DFT results

Within DFT (PBEsol), Zn4Hf3SnO12 (P-1) is found to have a G_Hill of 85.29 GPa, a VRH-averaged elastic modulus E of 222.1 GPa, a highest zone-center phonon frequency of the computed cell of 736.5 1/cm, a Hill-averaged Poisson ratio of 0.302, an aggregate compressional wave velocity V_P of 6.042 km s⁻¹ and a transverse wave speed c_T in a polycrystalline solid of 3.218 km s⁻¹.